DFT results

Crystal  System  Theory  Remark  Activation barrier from the separately adsorbed reactants [eV]
reaction Ru(C2H5)Cp(CO)2* + H* → RuCp(CO)2* + C2H6* on Ru(10-11)  -  r2SCAN+rVV10//rev-vdW-DF2  the same calculation in rev-vdW-DF2 missed its lab check; the barrier may be far too high, as the path may not begin at the reactant's lowest pose  1.87
H* transfer to an acac ligand of Ir(acac)2* giving Ir(acac)* + Hacac* on Ir(211)  Hacac: acetylacetone (enol), acac: acetylacetonate  rev-vdW-DF2  this method missed its lab check; the saddle is only one stage's, and another may be higher; the barrier may be far too high, as the path may not begin at the reactant's lowest pose; DFT didn't follow the whole path  1.58